DFT results

Calculations on S at the Σ5 (310)[001] symmetric tilt grain boundary in bcc W (interstitial segregant, 3.15 atoms/nm² of boundary) with PBEsol + Landauer transport (remark: the same calculation in r2SCAN missed its lab check on pure metals' clean boundaries; the solute changed the boundary's structure; the functionals differ widely on the added resistance; may not be converged) yield a specific resistance added to the clean boundary's of 0.18 fΩ m², a specific resistance of 1.21 fΩ m², a mean electron reflection probability of 53.5 % and a Landauer conductance per area of 0.4425 ×10¹⁵ S/m².

Calculations on the Zn-decorated (11-24)[1-100] symmetric tilt grain boundary in hcp Ru (substitutional solute on the Ru site, 1.55 atoms nm⁻²) with PBEsol + Landauer transport (remark: the same calculation in r2SCAN missed its lab check on pure metals' clean boundaries; may not be converged) yield a specific resistance added to the clean boundary's of -0.062 fΩ m², a specific resistance of 0.680 fΩ m², a mean electron reflection probability of 54.4 % and a Landauer conductance per area of 0.8003 ×10¹⁵ S/m².